Calculated properties

r²SCAN+rVV10 gives the reaction Se-Se + HF → Se-F + H-Se of one molecule with one Se-Se bond in As2Se3 in non-crystalline form (at one 2.33 Å bond picked as typical, with the attacked Se bonded to 1 Se and 1 As, and the leaving Se to 1 Se and 1 As at an angle of 103° to the bond, at the transition state) (remark: a learned potential made the glass; the highest of 2 saddles) an imaginary-mode wavenumber with the rest of the host held rigid of 55 1/cm, a distance d between the Se at the site of attack and the leaving Se of 3.31 angstrom, a distance between the attacked Se and the F of the molecule of 2.16 angstrom, a distance d(F–H) between the molecule's F and the H being transferred of 2.58 angstrom and a distance between the leaving-group selenium and the transferring hydrogen of 1.50 angstrom. r²SCAN with HSE06 band edges gives an Er atom occupying a Ga lattice site (ErGa) in ordered Ga0.75Al0.25P (P-43m) (ordered alloy, chemical potentials referenced to the elemental phases) (remark: the guest's 4f shell is frozen; not checked against measurements) an E_form (EF at midgap) of -0.28 eV and a stable charge state q at midgap EF of 0.00 e. HISS predicts that the Sn-Cl pair (Sn_Si–Cl_i) in Si (M_tot = 0 μ_B at q = +1, M_tot = 1 μ_B at q = 0) (remark: the pair isn't bound at some charges; such values missed their lab check) has a vertical absorption energy for exciting an electron from the defect at charge 0 to the conduction band of 0.30 eV and a vertical optical emission energy, defect to valence band, charge 0 before capture of 1.12 eV. ωB97M-V/SMD//B3LYP-D4 gives aqueous Si(OH)F2-GeH3 (before any attack on the bond shown by the dash) a Wiberg index of the scissile Si–Ge bond to the leaving group of 0.93, a charge of the central Si in Knizia's intrinsic atomic orbital scheme of 1.66 e, an IAO-derived partial atomic charge on the Ge being displaced of 0.19 e, a HOMO eigenvalue of -10.792 eV and a LUMO eigenvalue (state may have diffuse character) of 0.798 eV. RPBE predicts that diffusion of the pair of substitutional Cl and a vacancy on Al sites along the coincidence interface of Al3Sc(111) with Ru(0001) (domain matching at 3:13 surface unit cells, 16.1° twist, Ru carrying strains of 2.7% and 2.7%) (remark: the same calculation in r2SCAN missed its lab check; an idealized interface) has a barrier height for diffusive migration along [10-1] of 1.97 eV, a barrier height for diffusive migration along [-12-1] of 1.97 eV, an excess migration barrier over bulk for the easiest direction of 0.56 eV and a migration barrier in the easiest direction minus the bulk's, plus the segregation energy of -0.52 eV. r²SCAN+rVV10 with HSE06 band edges gives interstitial Na in rhombohedral Bi2Se3 (R-3m) (in the growth that favours it most, with chemical potentials relative to the elements of -1.97 eV for Na) (remark: a lower state may be missing; not checked against measurements) an E_f(q = +1, EF = E_VBM) of -0.16 eV and an E_form (EF at midgap) of 0.25 eV. rev-vdW-DF2 gives the reaction Ru(acac)* → Ru(CH3C(O)CHC(CH2)O)* + H* on Al/Ru-terminated RuAl(110) (acac: acetylacetonate) (remark: this method puts whole depositions too far uphill) a ΔE of reaction with adsorbates at infinite separation of -0.50 eV. HSE06 on r²SCAN geometries predicts that an O atom (bonded to 2 In and 1 Ga; 3.35 Å from the defect) at an O vacancy (charge 0; the missing O was bonded to 1 In and 3 Zn; nearest metals Zn at 1.5 Å, In at 1.9 Å, Zn at 2.3 Å, Zn at 2.5 Å and Zn at 3.7 Å) in amorphous In-Ga-Zn-O (In:Ga:Zn = 2:1:2) (remark: such values missed their lab check; a learned potential made the glass) has a ¹⁷O QCC (C_Q) of 4.12 MHz. r2SCAN gives an O atom (bonded to 3 Ga; 3.36 Å from the defect) at an O vacancy (charge +2; the missing O was bonded to 3 Ga; nearest metals Ga at 1.8 Å, Ga at 1.9 Å, Ga at 2.6 Å, Ga at 3.2 Å and Ga at 3.3 Å) in amorphous ternary oxide containing gallium and zinc in a mole ratio of 5 to 1 (remark: such values missed their lab check; a learned potential made the glass; includes a lasting rearrangement of the glass) a ¹⁷O QCC (C_Q) of 5.26 MHz and an asymmetry ηQ of the quadrupole coupling tensor of 0.12. rev-vdW-DF2//r²SCAN+rVV10 predicts that the reaction TaCl5 → TaCl4* + Cl* (dissociative adsorption) on clean rhodium (111) surface (cell cross-section 0.99 nm² parallel to the surface) (remark: not checked against measurements; its electronic state is in doubt; r2SCAN+rVV10's magnetism here may be an artefact) has an energy of adsorption before reaction, with negative values for bound states of -2.91 eV, an energy of the product relative to the separated reactants of -3.27 eV and a reaction energy at the most stable site found, from separated reactants to product of -3.35 eV. r2SCAN gives an O atom (bonded to 3 Ga; 2.62 Å from the defect) at an O vacancy (charge +2; the missing O was bonded to 3 Ga; nearest metals Ga at 2.3 Å, Ga at 2.4 Å, Ga at 2.7 Å, Zn at 2.9 Å and Ga at 3.1 Å) in amorphous ternary oxide containing gallium and zinc in a mole ratio of 2 to 1 (remark: such values missed their lab check; a learned potential made the glass; includes a lasting rearrangement of the glass) a ¹⁷O QCC (C_Q) of 6.45 MHz and an asymmetry ηQ of the quadrupole coupling tensor of 0.14. r²SCAN+rVV10 on rescaled rev-vdW-DF2 geometries predicts that subsurface interstitial F under the Mo(100) surface (1.3 F atoms/nm², most stable site 2.15 to 4.3 Å deep) (remark: the same calculation in rev-vdW-DF2 missed its lab check on pure metals) has a solution energy E_sol of F relative to HF(g) − ½ H2(g) (E_sol < 0 exothermic) of 4.05 eV and a ΔE vs. F(ads) of 5.91 eV. HSE06 on r²SCAN geometries predicts that an O atom (bonded to 1 In and 2 Zn; 2.78 Å from the defect) at two interstitial H from a split H2 (charge 0; as one H on metal and a hydroxyl; the metals nearest to either H are Zn at 1.7 Å, Zn at 2.0 Å, In at 2.5 Å, In at 2.6 Å and In at 2.6 Å) in amorphous In-Ga-Zn oxide (In:Ga:Zn = 5:1:3) (remark: such values missed their lab check; a learned potential made the glass) has a ¹⁷O QCC (C_Q) of 3.77 MHz. one-shot HSE06 on r²SCAN+rVV10 orbitals and geometries predicts that a free-standing (101) film of 6 cation layers cut from rutile (P42/mnm) GeO2 (2×1 cell, with 6 H2O taken up on each face per 46 Å² cell) (remark: not checked against measurements; some molecules are loosely bound and turn easily; sensitive to the arrangement of H; the k-mesh can miss a band edge) has an electron affinity measured from the bulk EC to the mean of the two surface vacuum levels of 3.49 eV. r2SCAN predicts that monolayer SnSiSeTe adopting the SnS structure, with Si and Te located above Sn and Se (off-centring reoriented along the zigzag axis, fixed polar-form cell) (remark: not checked against measurements; the gap closes away from the polar form, so it's sensitive to the k-mesh) has an energy difference ΔE relative to the polar phase of 239.56 meV per 4-atom cell. PBEsol predicts that a kink on the close-packed B-type step (triangular microfacet) on the (111) surface of Ni (Fm-3m) (non-reconstructed (13 15 7) vicinal model, 8.6 Å between kinks, 7.1 Å terraces) has a reduction in kink energy due to relaxation of 16 meV and a number of missing neighbors within 2.94 Å per kink, in excess of those of the straight step of 1. LAK ΔSCF on r²SCAN geometries predicts that an O atom (neighbours Ga at 1.85 Å (which has 4 O), Ga at 1.91 Å (4 O), Zn at 2.11 Å (4 O); 1.55 Å from the defect) at an O vacancy (charge +2; the missing O was bonded to 2 Ga and 2 Zn; nearest metals Ga at 1.8 Å, Ga at 2.0 Å, Zn at 2.1 Å, Zn at 2.6 Å and Zn at 3.4 Å) in amorphous ternary oxide containing gallium and zinc in a mole ratio of 1 to 1 (remark: not checked against measurements; a learned potential made the glass; without the cell's charged background, about 0.2 eV higher per unit of positive charge) has a core-electron binding energy shift ΔCEBE of O 1s from the O mean in the defect-free film of 0.59 eV. RPBE//rev-vdW-DF2 gives N2H4* → 2 NH2* on Cp-precovered Ir(111) (1.9 Cp/nm²) (1.61 nm² of surface per periodic cell) (remark: the layer has a lower arrangement that the search missed; any barrier to entering the layer is left out) a saddle-point energy with respect to the gaseous reactant of 0.11 eV. LAK on r²SCAN geometries gives a Ga atom (bonded to 4 O; 3.92 Å from the defect) at an O vacancy holding one H (charge +1; as H on metal; the missing O was bonded to 1 Ga and 3 Zn; nearest metals Ga at 1.8 Å, Zn at 2.3 Å, Zn at 2.4 Å, Zn at 2.5 Å and Zn at 3.6 Å) in amorphous ternary oxide containing gallium and zinc in a mole ratio of 1 to 2 (remark: such values missed their lab check; a learned potential made the glass) a ⁷¹Ga C_Q of -9.7 MHz. r²SCAN+rVV10 predicts that the band of the O-H stretch of OH bonded to Al (one mode per cell) at the reacting site after the step O-H* + HfCl4 → O-HfCl3* + HCl on hydroxylated α-Al2O3(1-102) slab bearing 4.1 terminal and 4.1 bridged OH per square nanometer of surface (cell covering 1.2 square nanometres) (remark: not checked against measurements; the product may have lower forms) has an IR intensity per cell from the dynamic dipole normal to the surface of 15 km/mol. TASK predicts that Mg on Hf's site near the interface of monoclinic HfO2(001) on amorphous SiO2 (interface 2 + 1.2 Å into m-HfO2, 7 oxygen neighbours) (remark: one site in one model; involves a charge at which the stack's own anions bond to each other; the same calculation in HSE06 missed its lab check) has a height of the +2/0 charge-state transition level above the valence band maximum of monoclinic HfO2 of 0.58 eV and a height of the 0/-1 charge-state transition level above the valence band maximum of monoclinic HfO2 of 0.50 eV. HSE06 predicts that oxygen interstitial close to the amorphous HfO2/amorphous Al2O3 interface (located 3.2 Å from interface 2 within a-HfO2, at q = +2 bonded to 1 Al + 1 Hf + 1 O, at q = -2 bonded to 1 Al + 2 Hf) (remark: one site in one model; its depth differs with its charge; this method missed its lab check) has an ε(0/-2) − E_VBM, a-HfO2 of 1.84 eV, an energy from the 0/-2 transition level up to the amorphous HfO2 CBM of 3.71 eV, an ε(0/-2) − E_VBM, a-Al2O3 of 1.59 eV and an energy from the 0/-2 transition level up to the amorphous Al2O3 CBM of 3.85 eV. LAK on r²SCAN geometries gives an In atom (bonded to 5 O; to 6 O without the defect; 2.57 Å from the defect) at an O vacancy (charge 0; the missing O was bonded to 3 In and 1 Ga; nearest metals In at 1.5 Å, In at 2.4 Å, Ga at 2.5 Å, In at 2.6 Å and In at 2.8 Å) in amorphous In-Ga oxide (In:Ga = 3:1) (remark: such values missed their lab check, which had only other elements; a learned potential made the glass; it may ionize in a larger cell; includes a lasting rearrangement of the glass) a C_Q(¹¹⁵In) of 213 MHz. ωB97X-D3(BJ) predicts that the gas-phase abstraction Ir(acac)3 + OH → Ir(CH3C(O)CHC(CH2)O)(acac)2 + H2O (acac: acetylacetonate) has a 298 K reaction entropy at 1 bar of 15.9 J/(mol K) and a vibrational zero-point term in ΔrH of -1.4 kJ mol⁻¹.